C24H22CoN8O4S2 in P-1, #2 by r2SCAN+rVV10 => volume magnetization μ0M 0.056 T
WMnPd6 intermetallic in P4/mmm, #123 by r2SCAN => W 5d PDOS at EF (states/eV/W atom) 1.21, Mn 3d PDOS at EF (states/eV/Mn atom) 0.037, Pd 4d PDOS at EF (states/eV/Pd atom) 0.13